When the calcium–zirconium complex (CaAl–ZrAl) in w-AlN (charge +1, spin 1/2, about C1 symmetry, nucleus: N with 3 Al at 1.90 to 1.94 Å and 1 Ca at 2.19 Å, with the most spin) is calculated with DFT-HSE06, the p contribution to the site's PAW-sphere spin magnetisation is 0.493 electrons.
We ran DFT-HSE06 on the strontium–strontium complex (SrHf–SrHf) in ferroelectric orthorhombic HfO2 (charge 0, spin 1, about C1 symmetry, nucleus: O with 1 O at 2.07 Å, 2 Hf at 2.10 to 2.11 Å and 1 Sr at 2.32 Å, with the most spin) (remark: the electron may be partly the host's own) and found that its p contribution to the site's PAW-sphere spin magnetisation is 0.526 electrons.